DFT results

DFT (LDA) predicts that the (110) surface of Na3Pb2 [C2/m] (10.1 Å film) has a vacuum work function of 2.52 eV.
DFT-PBE gives MoAl5 (10-10) [P6_322] (4.3 Å thick) a vacuum work function of 4.40 eV.
optB86b-vdW gives an atomically thin sheet of B2CTe [R3m] (1L) (remark: doubtful) a vacuum work function of 4.18 eV.
rev-vdW-DF2 predicts that a sheet of BAs [P63/mmc] (4 layers) (remark: doubtful) has a vacuum work function of 5.14 eV.
DFT-PBE gives HfTaN2 (11-20) [P-6m2] (4.6 Å thick) a vacuum work function of 3.94 eV.
optB88-vdW gives Ti2AlC MAX phase (11-20) [P6_3/mmc] (4.6 Å thick) a vacuum work function of 3.49 eV.
optB86b-vdW gives LiIn (110) [Pm-3m] (4.7 Å thick) a vacuum work function of 3.61 eV.
DFT-PBE predicts that LiNiOS (11-20) [P3m1] (6.0 Å thick) has a vacuum work function of 4.96 eV.
DFT (LDA) gives a slab cut parallel to the (100) plane of FeCoNi (t_film ≈ 12 Å, surface ∥ parent {0001}_hex, Pt replacing the outermost Co) a vacuum work function of 5.51 eV.
DFT-PBE gives hexagonal molybdenum phosphide (11-20) (6.5 Å thick) a vacuum work function of 4.56 eV.
DFT-PBE predicts that CsCl-type iron monoaluminide (110) (8.1 Å thick) has a vacuum work function of 4.55 eV.
DFT-PBEsol gives rutile chromium dioxide (100) (6.6 Å thick) a vacuum work function of 6.00 eV.
PW91 gives IrRhZnGe (110) [F-43m] (6.5 Å thick) a vacuum work function of 4.95 eV.
DFT-PBEsol gives a (110) film of NaBi (about 14 Å thick ({100} on the underlying cubic axes)) a vacuum work function of 3.15 eV.
BLYP predicts that WMoGe2Si2 (100) [C2/m] (8.1 Å thick) has a vacuum work function of 4.03 eV.
DFT-PBE predicts that the (100) surface of La2Ni2In [P4/mbm] (11.3 Å film) has a vacuum work function of 2.65 eV.
Experiment gives NiSi2 (Fm-3m) a work function of 5.03 eV. DFT-r2SCAN predicts that the (111) surface of NiSi2 [Fm-3m] (15.6 Å film) has a vacuum work function of 4.69 eV.
DFT (LDA) gives the (100) surface of TaNbSb2 [Imm2] (3.7 Å film) a vacuum work function of 4.98 eV.
DFT-PBEsol gives a slab cut parallel to the (010) plane of CoNiSi2 (film thickness ~12 Å, plane indexed on the ordered lattice) a vacuum work function of 4.26 eV.
DFT-PBE predicts that Hf2Ti2CN3 (11-20) [R-3m] (4.7 Å thick) has a vacuum work function of 3.49 eV.
DFT-PBEsol gives CoNiGeSi (010) [Pmc2_1] (17.5 Å thick) a vacuum work function of 4.39 eV.
When Os (P63/mmc) is measured, the work function is 5.93 eV (thermionic). DFT-r2SCAN gives osmium (11-20) [P6_3/mmc] (12.4 Å thick) a vacuum work function of 4.81 eV.
DFT (LDA) predicts that Ni2AsBi (11-20) [P-6m2] (7.6 Å thick) has a vacuum work function of 4.79 eV.
When the (110) surface of TiC (Fm-3m) is measured, the work function is 3.7 eV ((110) face). DFT-PBE gives rock-salt titanium monocarbide (110) [Fm-3m] (4.6 Å thick) a vacuum work function of 4.01 eV.
DFT-PBEsol predicts that Ni2AuAlSb2 (11-20) [R3m] (8.3 Å thick) has a vacuum work function of 4.72 eV.
DFT-r2SCAN predicts that NaCl-type scandium monosulfide (001) (10.3 Å thick) has a vacuum work function of 2.66 eV.
DFT-r2SCAN gives a sheet of Sb8PTe11 (remark: doubtful) a vacuum work function of 5.14 eV.
DFT-PBEsol predicts that a slab cut parallel to the (110) plane of ScVSi4 (thickness ≈ 8 Å, indices referred to the ordered cell, Mg substituted for the outermost Sc) (remark: doubtful: the cells may differ in a second way, such as a distortion that only some of them made, so their differences needn't come from the stated change) has a vacuum work function of 4.40 eV.
DFT-PBE gives RuNiGe2 (100) [P2_1] (9.5 Å thick) a vacuum work function of 4.38 eV.
Experiment gives Co (fcc, Fm-3m) a work function of 5 eV. RPBE predicts that fcc cobalt (111) (18.3 Å thick) has a vacuum work function of 4.84 eV.
DFT-PBE predicts that ZrMnAuIn (110) [P4mm] (9.8 Å thick) has a vacuum work function of 4.01 eV.
PW91 predicts that the (010) surface of TiSi [Cmmm] (12.4 Å film) has a vacuum work function of 3.60 eV.